Calculated properties

1. hexagonal Ta3AlC2 in P63/mmc, #194: PBEsol + Boltzmann transport (remark: the same calculation in r2SCAN missed its lab check) phonon-limited resistivity at 673 K (along a) 59.9 μΩ cm, phonon-limited resistivity at 673 K (along c) 90.2 μΩ cm, phonon-limited resistivity at 673 K (averaged over directions) 67.5 μΩ cm
2. Nb2SnC MAX phase in P63/mmc: PBEsol + Boltzmann transport (remark: the same calculation in r2SCAN missed its lab check) phonon-limited resistivity at 673 K (along a) 30.5 μΩ cm, phonon-limited resistivity at 673 K (along c) 64.9 μΩ cm, phonon-limited resistivity at 673 K (averaged over directions) 37.1 μΩ cm
3. orthorhombic Ni5Al3 in Cmmm, #65, axes labelled so that a is shorter than b: RPBE + Boltzmann transport (remark: the same calculation in r2SCAN missed its lab check) phonon-limited resistivity at 673 K (along a) 32.2 μΩ cm, phonon-limited resistivity at 673 K (along b) 49.0 μΩ cm, phonon-limited resistivity at 673 K (along c) 31.1 μΩ cm, phonon-limited resistivity at 673 K (averaged over directions) 35.9 μΩ cm
4. hexagonal MgAu2Ga in P63/mmc, #194: r2SCAN+SOC + Boltzmann transport (remark: the same calculation in r2SCAN missed its lab check) phonon-limited resistivity at 673 K (along a) 17.4 μΩ cm, phonon-limited resistivity at 673 K (along c) 49.0 μΩ cm, phonon-limited resistivity at 673 K (averaged over directions) 22.1 μΩ cm
5. NiAs-type NiBi in P63/mmc: r2SCAN + Boltzmann transport (remark: this method missed its lab check) phonon-limited resistivity at 673 K (along a) 21.3 μΩ cm, phonon-limited resistivity at 673 K (along c) 29.1 μΩ cm, phonon-limited resistivity at 673 K (averaged over directions) 23.4 μΩ cm
6. D022 VNi3: r2SCAN + Boltzmann transport (remark: this method missed its lab check) phonon-limited resistivity at 673 K (along a) 35.1 μΩ cm, phonon-limited resistivity at 673 K (along c) 33.3 μΩ cm, phonon-limited resistivity at 673 K (averaged over directions) 34.5 μΩ cm
7. orthorhombic Al2Ti in Cmmm, #65, axes labelled so that a is shorter than b: PBEsol + Boltzmann transport (remark: the same calculation in r2SCAN missed its lab check) phonon-limited resistivity at 673 K (along a) 33.8 μΩ cm, phonon-limited resistivity at 673 K (along b) 48.6 μΩ cm, phonon-limited resistivity at 673 K (along c) 57.7 μΩ cm, phonon-limited resistivity at 673 K (averaged over directions) 44.5 μΩ cm
8. C40 niobium disilicide in P6222, #180: r2SCAN+SOC + Boltzmann transport (remark: the same calculation in r2SCAN missed its lab check) phonon-limited resistivity at 673 K (along a) 104 μΩ cm, phonon-limited resistivity at 673 K (along c) 55.7 μΩ cm, phonon-limited resistivity at 673 K (averaged over directions) 80.7 μΩ cm
9. B33 ZrAl: RPBE + Boltzmann transport (remark: the same calculation in r2SCAN missed its lab check) phonon-limited resistivity at 673 K (along a) 46.8 μΩ cm, phonon-limited resistivity at 673 K (along b) 129 μΩ cm, phonon-limited resistivity at 673 K (along c) 110 μΩ cm, phonon-limited resistivity at 673 K (averaged over directions) 78.6 μΩ cm
10. AlB2-type magnesium diboride: RPBE + Boltzmann transport (remark: the same calculation in r2SCAN missed its lab check) phonon-limited resistivity at 673 K (along a) 24.6 μΩ cm, phonon-limited resistivity at 673 K (along c) 22.7 μΩ cm, phonon-limited resistivity at 673 K (averaged over directions) 23.9 μΩ cm
11. C40 tantalum disilicide: RPBE + Boltzmann transport (remark: the same calculation in r2SCAN missed its lab check) phonon-limited resistivity at 673 K (along a) 106 μΩ cm, phonon-limited resistivity at 673 K (along c) 62.2 μΩ cm, phonon-limited resistivity at 673 K (averaged over directions) 85.8 μΩ cm
12. Ca2MgPt2 in Immm: r2SCAN+SOC + Boltzmann transport (remark: the same calculation in r2SCAN missed its lab check) phonon-limited resistivity at 673 K (along a) 21.5 μΩ cm, phonon-limited resistivity at 673 K (along b) 27.9 μΩ cm, phonon-limited resistivity at 673 K (along c) 32.5 μΩ cm, phonon-limited resistivity at 673 K (averaged over directions) 26.5 μΩ cm